Computed values

wurtzite GaN co-doped with Sr (25% of cation sites) and Hf (25% of cation sites), cell and ions relaxed to zero stress, single Ga24Sr12Hf12N48 SQS cell by r2SCAN+rVV10 => mean Born effective charge of gallium at right angles to the c axis 2.78 e, mean c-axis Born effective charge of Ga 2.86 e, mean Born effective charge of strontium at right angles to the c axis 2.33 e, mean c-axis Born effective charge of Sr 2.39 e, mean Born effective charge of hafnium at right angles to the c axis 3.47 e, mean c-axis Born effective charge of Hf 3.64 e
wurtzite GaN co-doped with Ca (16.7% of cation sites) and Ti (16.7% of cation sites), (0001) film, 0% biaxial strain, one Ga32Ca8Ti8N48 SQS by r2SCAN+rVV10 => mean Born effective charge of gallium at right angles to the c axis 2.76 e, mean c-axis Born effective charge of Ga 2.84 e, mean Born effective charge of calcium at right angles to the c axis 2.23 e, mean c-axis Born effective charge of Ca 2.35 e, mean Born effective charge of titanium at right angles to the c axis 3.47 e, mean c-axis Born effective charge of Ti 3.71 e
wurtzite GaN co-doped with Li (2.08% of cation sites) and Hf (4.17% of cation sites), cell and ions relaxed to zero stress, single Ga45Hf2LiN48 SQS cell by r2SCAN+rVV10 => mean Born effective charge of gallium at right angles to the c axis 2.65 e, mean c-axis Born effective charge of Ga 2.78 e, mean Born effective charge of hafnium at right angles to the c axis 3.42 e, mean c-axis Born effective charge of Hf 3.94 e, mean Born effective charge of lithium at right angles to the c axis 0.94 e, mean c-axis Born effective charge of Li 1.02 e
wurtzite GaN alloyed with Sc at 16.7% of the cation sites, (0001) film, 0% biaxial strain, one Ga40Sc8N48 SQS by r2SCAN+rVV10 => mean Born effective charge of gallium at right angles to the c axis 2.67 e, mean c-axis Born effective charge of Ga 2.78 e, mean Born effective charge of scandium at right angles to the c axis 3.01 e, mean c-axis Born effective charge of Sc 3.28 e, mean Born effective charge of nitrogen at right angles to the c axis -2.72 e, mean c-axis Born effective charge of N -2.86 e
wurtzite GaN alloyed with Sc at 41.7% of the cation sites, (0001) film, 0% biaxial strain, one Ga28Sc20N48 SQS by r2SCAN+rVV10 => mean Born effective charge of gallium at right angles to the c axis 2.74 e, mean c-axis Born effective charge of Ga 2.83 e, mean Born effective charge of scandium at right angles to the c axis 3.04 e, mean c-axis Born effective charge of Sc 3.28 e, mean Born effective charge of nitrogen at right angles to the c axis -2.87 e, mean c-axis Born effective charge of N -3.02 e
wurtzite GaN alloyed with B at 4.17% of the cation sites, (0001) film, -3% biaxial strain, one Ga46B2N48 SQS by r2SCAN+rVV10 => mean Born effective charge of gallium at right angles to the c axis 2.59 e, mean c-axis Born effective charge of Ga 2.76 e, mean Born effective charge of boron at right angles to the c axis 2.33 e, mean c-axis Born effective charge of B 2.51 e, mean Born effective charge of nitrogen at right angles to the c axis -2.58 e, mean c-axis Born effective charge of N -2.75 e
P21/c ZrO2 with 6.25% of the cations replaced by Ga, charge-balanced by O vacancies at 1.56% site concentration, Zr30Ga2O63 SQS supercell, one configuration, matched to the polar phase's (111) plane at +2% biaxial strain, own lowest-energy orientation by r2SCAN+rVV10 => mean Z* of Ga 3.52 e, mean Z* of Zr 5.29 e, mean Z* of O -2.63 e
wurtzite GaN with Zn on 16.7% of the cation sites and Hf on 16.7% of the cation sites, stress-free, one quasi-random Ga32Zn8Hf8N48 cell by r2SCAN+rVV10 => mean Born effective charge of gallium at right angles to the c axis 2.71 e, mean c-axis Born effective charge of Ga 2.83 e, mean Born effective charge of zinc at right angles to the c axis 1.92 e, mean c-axis Born effective charge of Zn 2.04 e, mean Born effective charge of hafnium at right angles to the c axis 3.58 e, mean c-axis Born effective charge of Hf 4.07 e